Computed values

Formula & Space group & Case & measured & Method & Remark & Ionization energy [eV] \\
\hline
rubidium gold bromide (RbAuBr₃) & No. 12 & (010) face, t_film = 14.9 Å & - & PBE & - & 6.40 \\
Sb₂Te₃ & No. 166 & atomically thin sheet, 1L nanosheet & - & LDA & - & 5.12 \\
calcium zirconium oxide (CaZrO₃) & No. 156 & (11-20) face, t_film = 7.1 Å & - & PBEsol & - & 4.53 \\
mercury zinc sulfide (HgZn₃S₄) & No. 8 & (010) face, t_film = 9.8 Å & - & PBE & - & 5.93 \\
Ge₂BiSbTe₅ & No. 8 & (010) face, t_film = 6.1 Å & - & PBEsol & - & 4.48 \\
antifluorite Li₂Se & No. 225 & (111) face, t_film = 10.3 Å & - & SCAN & - & 4.81 \\
NaLaO2 & I41/amd & (110) surface, 5.1 Å film & - & PBE & - & 3.04 \\
YScN2 & P4/mmm & (110) surface, 9.4 Å film & - & PBEsol & - & 3.18 \\
Mo₂Se₃Te & No. 8 & atomically thin sheet, 1L nanosheet & - & HSE06@PBE & doubtful & 5.04 \\
manganese iodide (MnI₂) & No. 164 & atomically thin sheet, 3-layer slab & - & r2SCAN & not the ground state & 5.75 \\
4H-SnS₂ & - & atomically thin sheet, 2-layer slab & SnS2 (P-3m1): ionisation energy = 6.44 eV (single crystal, 300 K, slight surface contamination, possible band bending, XPS) & HSE06@PBE & - & 7.27 \\
beta-Ge₃N₄ & No. 176 & (0001) face, t_film = 4.7 Å & - & HSE06@PBE & - & 6.94 \\
argutite (GeO₂) & - & (101) face, t_film = 9.7 Å & - & PBEsol & - & 7.37 \\
magnesium cadmium zinc oxide (MgCdZnO₃) & No. 156 & (11-20) face, t_film = 8.4 Å & - & HSE06@PBE & - & 6.79 \\
Ga₂SbBi & No. 160 & (11-20) face, t_film = 9.0 Å & - & r2SCAN & - & 4.44 \\
GaAlAsSb & No. 156 & (11-20) face, t_film = 8.4 Å & - & HSE06 & - & 5.44 \\
Ga₂NP & No. 156 & (11-20) face, t_film = 7.1 Å & - & RPBE & - & 5.29 \\
Bi₃Sb₂AsSe₃Te₆ & - & atomically thin sheet & - & PBEsol & doubtful & 5.49 \\
Ga3PAs2 & P3m1 & (11-20) surface, 7.9 Å film & - & LDA & - & 5.16 \\
Si₃Ge₂C₃ & No. 42 & (110) face, t_film = 4.7 Å & - & PBEsol & - & 4.47 \\
Mg₂SnSiN₄ & No. 82 & (100) face, t_film = 9.4 Å & - & PBEsol & - & 5.21 \\
indium gallium arsenide (InGaAs₂) & No. 31 & (100) face, t_film = 12.4 Å & - & PBEsol & - & 5.00 \\
tungsten molybdenum telluride (WMoTe₄) & No. 8 & atomically thin sheet, 3-layer slab & - & rev-vdW-DF2 & doubtful & 4.71 \\
hafnium zirconium oxide (HfZrO₄) & No. 88 & (110) face, t_film = 5.4 Å & - & PBE & - & 5.31 \\